Task: estimate the r2SCAN+U result for Cl4Na2V in No. 65.
Answer: formation energy -1.89 eV/atom

Task: estimate the r²SCAN result for (H3O)Cs2HSeO4(SeO4)·H2O in No. 1.
Answer: density 2.59 g/cm³, energy above competing phases 19 meV/atom and cohesive energy 3.58 eV/atom

Task: estimate the r²SCAN result for BeNi4W in No. 12.
Answer: shear modulus 79 GPa and Young's modulus 213 GPa

Q: What does r2SCAN+rVV10 give for F6K2MgNi in No. 123?
A: The largest atomic moment is 1.68 μB, the magnetisation is 0.00 T and the lead of parallel spins over the best other order is -100 meV per magnetic atom.

Task: estimate the r²SCAN result for In4IrLaLi in No. 123.
Answer: density 7.90 g/cm³, cohesive energy 3.62 eV/atom and states at Fermi level 0.47 per eV per atom

Task: estimate the r2SCAN+rVV10 result for Br3Cs2Ge2I3 in No. 160.
Answer: volume 38.8 Å³/atom

Task: estimate the r²SCAN result for MnSb5U3 in No. 193.
Answer: formation energy -0.59 eV/atom

Q: What does r²SCAN give for CoFe2Pt in No. 123?
A: The volume is 12.9 Å³/atom.

Experiment gives CoFe (phase not stated) a resistivity of 7 μΩ cm (nominal 50% Fe, 50% Co alloy (Permendur)).
Q: What does phonons alone in PBEsol, with the spins held in order, at 300 K give for α′-CoFe?
A: The phonon-limited resistivity at 300 K is 2.44 μΩ cm and the phonon-limited mean free path of electrons at 300 K is 59.9 nm.

Task: estimate the r²SCAN result for Na4Cu4Se3S in P-6m2.
Answer: formation energy -0.74 eV/atom

Q: What does r2SCAN+rVV10 give for AsTa2Te2 in No. 166?
A: The volume is 23.1 Å³/atom.

Q: What does HSE06 give for trimagnesium dinitride in No. 137?
A: The volume is 12.7 Å³/atom.

Q: What does GGA-PBE give for F11Gd3Na2 in No. 1?
A: The formation energy is -3.72 eV/atom.

Task: estimate the GGA-PBE result for Sc2Mg5TiNi2 in P4/mmm.
Answer: volume 19.7 Å³/atom

Task: estimate the r2SCAN+rVV10 result for CCr2F2 in No. 160.
Answer: largest atomic moment 2.33 μB and magnetisation 0.00 T

Task: estimate the r2SCAN+rVV10 result for MnNi4Ge in C2/m.
Answer: largest atomic moment 3.43 μB, magnetisation 0.00 T, size of the spin polarisation at Fermi level 0.0 % and lead of parallel spins over the best other order -51.5 meV per magnetic atom